B2 ScRu [Pm-3m], +3% uniaxial strain along [110]
functional: r²SCAN
lowest ω_opt(Γ) (< 0 if imaginary): 199.9 1/cm

monoclinic Li5SbO5 [C2/m, No. 12]
functional: SevenNet-l3i5 (machine-learned potential)
lowest ω_opt(Γ) (< 0 if imaginary): 156.7 1/cm

HfNbN2 [P-6m2], on the lattice of HfMoN2
functional: SevenNet-0 (machine-learned potential)
lowest ω_opt(Γ) (< 0 if imaginary): 145.8 1/cm

rhombohedral CdZnAsI [R3m, No. 160], -2% biaxial strain in the (0001) plane
functional: PET-OMAD-S (machine-learned potential)
lowest ω_opt(Γ) (< 0 if imaginary): 36.31 1/cm

Heusler FeCo2In [Fm-3m]
functional: PBEsol
lowest ω_opt(Γ) (< 0 if imaginary): 180.1 1/cm

cubic ZnTiIr2 [Fm-3m, No. 225], -2.4% biaxial strain in the (111) plane
functional: r²SCAN
lowest ω_opt(Γ) (< 0 if imaginary): 173.0 1/cm

GeSi2 [C2/m], +3% biaxial strain in the (001) plane, other dimensions held
functional: GFN1-xTB (tight binding)
lowest ω_opt(Γ) (< 0 if imaginary): 92.19 1/cm

tetragonal ordered In0.5Al0.5N [P4/mmm, No. 123]
functional: PBEsol
lowest ω_opt(Γ) (< 0 if imaginary): -110.9 1/cm

LaLu3S4 [Pm-3m]
functional: SevenNet-0 (machine-learned potential)
lowest ω_opt(Γ) (< 0 if imaginary): 60.84 1/cm

orthorhombic CdPbS2 [Pmmn, No. 59]
functional: PBEsol
lowest ω_opt(Γ) (< 0 if imaginary): -40.82 1/cm
mean clamped-ion dielectric constant: 13.00
zero-frequency electronic refractive index (directional average): 3.605

trigonal TaSi5C4Ge2 [P3m1, No. 156]
functional: SevenNet-0 (machine-learned potential)
lowest ω_opt(Γ) (< 0 if imaginary): -28.69 1/cm

tetragonal Sn2AlTaO6 [P4/mmm, No. 123]
functional: LDA
lowest ω_opt(Γ) (< 0 if imaginary): -143.6 1/cm